ZrRe2 (P63/mmc), neutral Re vacancy (site 1 of 2), 36-atom cell, Re-rich by r2SCAN meta-GGA => formation energy 3.0 eV
PdSeS (P21/c), neutral Se-on-S antisite, 24-atom cell, from the pure elements by RPBE (remark: doubtful: it includes the strain energy of another functional's geometry) => formation energy 0.3 eV